Within r2SCAN+U, Fe3Pb4O8Cl in P4/mbm is found to have a ΔHf of -1.51 eV/atom.
Within DFT-r2SCAN, a (001)-oriented WLuO4Cl surface in P4/nmm is found to have a surface energy γ of 0.31 J/m².
V15Sc3C13 in P2/m was studied in DFT-r2SCAN, where its ΔHf equals -0.56 eV/atom.
Within DFT-r2SCAN, RuBO3 in R-3c is found to have a net spin moment of 0.00 μ_B/atom.